First-principles data

| Crystal | Case | Theory | Remark | Result |
|---|---|---|---|---|
| a-SiO2 (4.1 OH/nm²) | C atom (in CH3In; bonded to 3 H and In) of the adsorbed product of the step O-H* + O-InMe2* → (O)2InMe* + CH4 (earlier: InMe3 binds at O-H and loses Me as CH4), adsorbed at a surface density of 0.69 × 10¹⁴ per cm² | HSE06 ΔSCF on r2SCAN+rVV10 geometries | its lab check passed, but had no case like this; one small patch, and a learned potential made the glass; the surface is metastable, as it has a lower form; the product may have lower forms | core-level C 1s binding energy (from the vacuum level of the adsorbate-free surface, calibrated to one measured line) 290.57 eV |
| hydroxylated anatase TiO2(001) surface (4.7 terminal OH/nm²) | C atom (in C2H5Zn; bonded to 3 H and C) of the adsorbed product of the step O-H* + ZnEt2 → O-ZnEt* + C2H6, adsorbed at a surface density of 0.78 × 10¹⁴ per cm² | HSE06 ΔSCF on r2SCAN+rVV10 geometries | its lab check passed, but had no case like this; the real surface's full reconstruction is left out; the product may have lower forms | core-level C 1s binding energy (from the vacuum level of the adsorbate-free surface, calibrated to one measured line) 289.60 eV |
| a-HfO2 (6.7 OH/nm²) | C atom (in C5H9O2; bonded to 4 C) of reacted tBuCOOH (split into C5H9O2 (on Hf) and H (on O)), adsorbed at a surface density of 0.84 × 10¹⁴ per cm² | HSE06 ΔSCF on r2SCAN+rVV10 geometries | its lab check passed, but had no case like this; one small patch, and a learned potential made the glass; other products may be lower | core-level C 1s binding energy (from the vacuum level of the adsorbate-free surface, calibrated to one measured line) 290.36 eV |
| gaseous bis(cyclopentadienyl)dimethyltitanium (TiCp2Me2) | C atom (bonded to H, 2 C and Ti; one of 10 alike), isolated gas-phase molecule | r2SCAN ΔSCF on r2SCAN+rVV10 geometries | - | core-level C 1s binding energy (from the vacuum level, calibrated to one measured line) 290.05 eV; core-level C 1s binding-energy shift (relative to C bonded to 4 H in gaseous CH4) -0.79 eV; initial-state part of the C 1s shift (relative to C bonded to 4 H in gaseous CH4) 0.89 eV; final-state (screening) part of the C 1s shift (relative to C bonded to 4 H in gaseous CH4) -1.68 eV |